First-principles data

compound & case & method & remark & surface stress component parallel to the 4.95 Å lattice vector (positive = tensile) [N/m] & surface stress perpendicular to the 4.95 Å cell edge (tensile positive) [N/m] & absolute off-diagonal component of the surface stress tensor, with one axis along the 4.95 Å cell edge [N/m] \\
\hline
free-standing (001) slab of nonpolar orthorhombic (Pbcn) Hf0.5Zr0.5O2 with 8 cation layers & orientation given in the axes of a 5.0 × 5.7 × 5.2 Å cell, Hf planes alternating with Zr planes, both faces clean & r2SCAN+rVV10 & not checked against measurements & 1.23 & -1.53 & 0.00 \\